formula; symmetry; functional; formation energy [eV/atom]; experiment
OsSc2; Pnma; r2SCAN meta-GGA; -0.3; -
CdZn3Te4; I-42m; r2SCAN meta-GGA; -0.6; -
CoLaN2; I-42d; r2SCAN meta-GGA; -0.6; -
AlP; P-3m1; r²SCAN+rVV10; -0.5; AlP (sphalerite, F-43m): formation enthalpy -166.6 kJ/mol
Zn5MgO6; P31m; HSE06 hybrid DFT; -1.7; -
Rb15Ag8Tb8CuCl48; Fmm2; r²SCAN+rVV10; -2.1; -
B5AsP4; I-4; r²SCAN+rVV10; -0.4; -
GeVO4; I41md; r²SCAN+U; -2.2; -
Al4MgSiAs6; I-42d; r2SCAN meta-GGA; -0.5; -
La2NS; Fd-3m; r2SCAN meta-GGA; -2.0; -
Zn18GaZr20N40; P1; r2SCAN meta-GGA; -1.1; -
SnMg2SiN4; I-42m; r2SCAN meta-GGA; -0.9; -
Al2CdS4; I-42m; r²SCAN+rVV10; -1.1; -
InMg2LiTe4; Pmn2_1; r²SCAN+rVV10; -0.9; -
Zr2Co2In; P4/mbm; r2SCAN meta-GGA; -0.3; -
Cd3Mg2Se5; I-4m2; r²SCAN+rVV10; -1.0; -